{"compound": "AlZn3Sr2", "space_group": "P-6m2", "method": "PBEsol", "formation enthalpy [eV per atom]": -0.19}
{"compound": "Sn2Ca2SrBa", "space_group": "Pmn2_1", "method": "vdW-DF3-opt1", "remark": "doubtful: it includes the strain energy of another functional's geometry", "formation enthalpy [eV per atom]": -0.75}
{"compound": "LaC8", "space_group": "P6/mmm", "method": "TM", "remark": "doubtful: it includes the strain energy of another functional's geometry", "formation enthalpy [eV per atom]": -0.10}
{"compound": "GaInCd3O6", "space_group": "R3m", "method": "HSE06", "formation enthalpy [eV per atom]": -1.34}
{"compound": "InZnZr2", "space_group": "I4/mmm", "method": "PBEsol", "formation enthalpy [eV per atom]": -0.32}
{"compound": "Sn2RbKS3", "space_group": "R-3m", "method": "SCAN", "remark": "doubtful: it includes the strain energy of another functional's geometry", "formation enthalpy [eV per atom]": -0.83}
{"compound": "TlAlGa6La8", "space_group": "Fmm2", "method": "r2SCAN", "formation enthalpy [eV per atom]": -0.64}
{"compound": "Sn8AgCu", "space_group": "C222", "method": "HSE06", "formation enthalpy [eV per atom]": 0.10}
{"compound": "Sn2MgAs2", "space_group": "R-3m", "method": "rVV10", "formation enthalpy [eV per atom]": -0.22}
{"compound": "Zn3Cd2S4Se", "space_group": "Imm2", "method": "optPBE-vdW", "remark": "doubtful: it includes the strain energy of another functional's geometry", "formation enthalpy [eV per atom]": -0.79}
{"compound": "RhNiSi4", "space_group": "R-3m", "method": "PBEsol", "formation enthalpy [eV per atom]": -0.52}
{"compound": "Ga2AuAg3Ti2", "space_group": "P4mm", "method": "r2SCAN", "formation enthalpy [eV per atom]": -0.06}
{"compound": "Co3U2Ge", "space_group": "P6_3/mmc", "method": "SevenNet-0 (machine-learned potential)", "formation enthalpy [eV per atom]": -0.41}
{"compound": "ε-Al8Fe5", "method": "MS1", "remark": "doubtful: it includes the strain energy of another functional's geometry", "formation enthalpy [eV per atom]": -0.25}
{"compound": "AlV5", "space_group": "Cmmm", "method": "PBEsol", "formation enthalpy [eV per atom]": -0.10}
{"compound": "BiHgCsF6", "space_group": "P312", "method": "r2SCAN", "formation enthalpy [eV per atom]": -2.32}
{"compound": "Mn2CoAl", "space_group": "F-43m", "method": "MS-B86bl", "formation enthalpy [eV per atom]": -0.16}
{"compound": "Al2Co3Ti2", "space_group": "R3m", "method": "PET-OMat-S (machine-learned potential)", "formation enthalpy [eV per atom]": -0.15}
{"compound": "Bi4Ir4Te3S", "space_group": "R3", "method": "PET-OMAD-S (machine-learned potential)", "formation enthalpy [eV per atom]": -0.20}
{"compound": "Os2W3Cr3S8", "space_group": "P1", "method": "LDA", "remark": "doubtful: it includes the strain energy of another functional's geometry", "formation enthalpy [eV per atom]": -0.45}
{"compound": "InCu3", "space_group": "P6_3/mmc", "method": "MS-PBEl", "remark": "doubtful: it includes the strain energy of another functional's geometry", "formation enthalpy [eV per atom]": -0.01}
{"compound": "SnNi3Pt4", "space_group": "I4/mmm", "method": "HSE06", "remark": "doubtful: it includes the strain energy of another functional's geometry", "formation enthalpy [eV per atom]": -0.42}
{"compound": "BaSi7P10", "space_group": "P1", "method": "SevenNet-0+D3(BJ) (machine-learned potential)", "formation enthalpy [eV per atom]": -0.35}
{"compound": "NiFe", "space_group": "I41/amd", "method": "PET-OMat-S (machine-learned potential)", "formation enthalpy [eV per atom]": -0.01}